sodium hexafluoroindate (Na3InF6) in Fm-3m by SevenNet-0 (machine-learned potential) → V/N 15.7 Å³ per atom
TiSi2O6 in C222 by HSEsol → theoretical band gap Eg 5.84 eV
zinc-blende tantalum(IV) carbide, pressurized to 3 GPa by DFT (r2SCAN) → electronic density of states near the Fermi level (within about 0.2 eV) 0.315 states/eV per atom, average Fermi velocity 7.676 10⁵ m/s
Y2GeSiO7 in Cm by DFT (PBE) → static relative permittivity 10.4
Al2GaP2As in P3m1, +2% [11-20] uniaxial strain by GFN1-xTB (tight binding) → V/N 22.1 Å³ per atom
CsRbSn2Br6 in P4/mmm, +2% biaxial strain in the (100) plane by DFT (r2SCAN) → V/N 41.0 Å³ per atom
tantalum(III) nitride (TaN) in P63mc by DFT (PBE) → wavenumber of the lowest-lying optical phonon at the Brillouin zone centre (negative if imaginary) 82.13 cm-1
CaPbTi2O5Te in Amm2 by SevenNet-l3i5 (machine-learned potential) → formation enthalpy -2.32 eV/atom